Computed values

compound; symmetry; theory; cell volume per atom [Å3/atom]
Ba₃GdScS₆; R3̄c; r2SCAN+rVV10; 26.5
Sc2CuSb; Amm2; DFT (r2SCAN); 20.8
LaRh₂Bi; R3̄m; DFT (r2SCAN); 22.4
YPd₈P₂; C2/m; DFT (r2SCAN); 15.9
Hf₂Ni₉Zn; P4/mmm; DFT (r2SCAN); 12.1
Sc4SbAsSe2; P2/m; DFT (r2SCAN); 21.7
Ag₂Cu₂Cl₅; P2₁/m; r2SCAN+rVV10; 20.8
CoCr₂TiO₆; R3; r2SCAN+U; 10.0
TlCu₂IBr₂; P2₁/m; r2SCAN+rVV10; 26.8
La₂Rh₄Sn₃; Cmce; DFT (r2SCAN); 20.6
PdAu₂; R3̄m; DFT (r2SCAN); 16.6
CuAgAl2; P4/mmm; DFT (r2SCAN); 14.8